Computed values

SeBr2 + O⁺ dissociation channel of isolated SeOBr2⁺; ωB97M-V//ωB97X-D3(BJ) (remark: not checked against measurements); reaction energy for dissociation at 0 K: 6.85 eV
the gas-phase dissociation RhFCl2⁻ → RhCl2 + F⁻; ωB97M-V//ωB97X-D3(BJ) (remark: not checked against measurements; a ground state's spin is unsure); reaction energy for dissociation at 0 K: 3.40 eV
gas-phase dissociation AlH(tBu)⁺ → Al(tBu) + H⁺; ωB97M-V//ωB97X-D3(BJ) (remark: not checked against measurements); reaction energy for dissociation at 0 K: 9.07 eV
gas-phase dissociation ZnH(hmds)⁺ → ZnH + hmds⁺ (rearranged), hmds: bis(trimethylsilyl)amido; ωB97M-V//ωB97X-D3(BJ) (remark: not checked against measurements); reaction energy for dissociation at 0 K: 1.54 eV
reaction Fe(PF3)3⁺(g) → Fe(PF3)2⁺(g) + PF3(g); ωB97M-V//ωB97X-D3(BJ) (remark: not checked against measurements); reaction energy for dissociation at 0 K: 0.77 eV
breakup of the free negative ion Ni(NH2)⁻ into NH2 and a singly charged nickel anion; ωB97M-V//ωB97X-D3(BJ) (remark: not checked against measurements; the double hybrid and the other functionals disagree; a ground state's spin is unsure); reaction energy for dissociation at 0 K: 2.47 eV
the gas-phase dissociation AlMe2(NHMe)⁻ → AlMe2 + NHMe⁻; ωB97M-V//ωB97X-D3(BJ) (remark: not checked against measurements; the ion is at best metastable); reaction energy for dissociation at 0 K: 3.64 eV
the gas-phase dissociation NiCl2(AsH3)⁺ → NiCl2 + AsH3⁺; ωB97M-V//ωB97X-D3(BJ) (remark: not checked against measurements); reaction energy for dissociation at 0 K: 1.02 eV
gas-phase reaction WCl2Br2⁻ → WCl2Br + Br⁻; ωB97M-V//ωB97X-D3(BJ) (remark: not checked against measurements); reaction energy for dissociation at 0 K: 2.27 eV
reaction TiOBr⁺(g) → TiBr⁺(g) + O(g); ωB97M-V//ωB97X-D3(BJ) (remark: not checked against measurements; unsure, as CCSD(T) disagrees); reaction energy for dissociation at 0 K: 5.65 eV
SH⁻ + Ti(SH)3 fragmentation channel of gas-phase Ti(SH)4⁻; ωB97M-V//ωB97X-D3(BJ) (remark: not checked against measurements; unsure, as CCSD(T) disagrees); reaction energy for dissociation at 0 K: 3.26 eV
the gas-phase dissociation BCl(NMe3)⁺ → BCl + NMe3⁺; ωB97M-V//ωB97X-D3(BJ) (remark: not checked against measurements); reaction energy for dissociation at 0 K: 2.18 eV
the gas-phase dissociation Al(acac)3⁺ → Al(acac)2⁺ + acac, acac: acetylacetonato; ωB97M-V//ωB97X-D3(BJ) (remark: not checked against measurements); reaction energy for dissociation at 0 K: 1.49 eV
gas-phase dissociation La(SiH3)3⁺ (rearranged) → La(SiH3)2 + SiH3⁺; ωB97M-V//ωB97X-D3(BJ) (remark: not checked against measurements); reaction energy for dissociation at 0 K: 4.45 eV
Sn⁺ production from gas-phase SnS⁺ by loss of atomic sulfur; ωB97M-V//ωB97X-D3(BJ) (remark: not checked against measurements); reaction energy for dissociation at 0 K: 2.74 eV
reaction TaCl2(NH2)⁺(g) → TaCl(NH2)⁺(g) + Cl(g); ωB97M-V//ωB97X-D3(BJ) (remark: not checked against measurements; a ground state's spin is unsure); reaction energy for dissociation at 0 K: 5.12 eV
gas-phase dissociation MoMeF5⁻ → MoF5 + CH3⁻; ωB97M-V//ωB97X-D3(BJ) (remark: not checked against measurements); reaction energy for dissociation at 0 K: 4.61 eV
gas-phase dissociation Ni(CO)3(NCMe)⁻ (in loosely held pieces) → Ni(CO)2(NCMe)⁻ + CO, NCMe: acetonitrile; ωB97M-V//ωB97X-D3(BJ) (remark: not checked against measurements; the double hybrid and the other functionals disagree); reaction energy for dissociation at 0 K: 1.63 eV
SOBr2 + O⁺ dissociation channel of isolated SO2Br2⁺; ωB97M-V//ωB97X-D3(BJ) (remark: not checked against measurements); reaction energy for dissociation at 0 K: 6.72 eV
Zn(NSi2H6)⁻ formation by gas-phase elimination of atomic Cl from ZnCl(NSi2H6)⁻; ωB97M-V//ωB97X-D3(BJ) (remark: not checked against measurements); reaction energy for dissociation at 0 K: 3.45 eV
the gas-phase dissociation COBr⁺ → CO + Br⁺; ωB97M-V//ωB97X-D3(BJ) (remark: not checked against measurements); reaction energy for dissociation at 0 K: 3.23 eV
gas-phase dissociation ZrCpF3⁻ → ZrF3⁻ + Cp; ωB97M-V//ωB97X-D3(BJ) (remark: not checked against measurements); reaction energy for dissociation at 0 K: 3.37 eV
reaction Ni(C2H4)(CO)3⁺(g) → Ni(C2H4)(CO)2⁺(g) + CO(g); ωB97M-V//ωB97X-D3(BJ) (remark: not checked against measurements; far from the other functionals; the double hybrid and the other functionals disagree); reaction energy for dissociation at 0 K: 0.73 eV
gas-phase dissociation RhCp(CO)(py)⁻ → Rh(CO)(py)⁻ (rearranged) + Cp, py: pyridine; ωB97M-V//ωB97X-D3(BJ) (remark: not checked against measurements; far from the other functionals); reaction energy for dissociation at 0 K: 2.37 eV